| Compound | Space group | Theory | Calculated energy band gap [eV] |
|---|---|---|---|
| CsCr(SO4)2 | P-3 | HSE06 | 4.97 |
| CsLaSiO4 | P21/m | r2SCAN | 5.27 |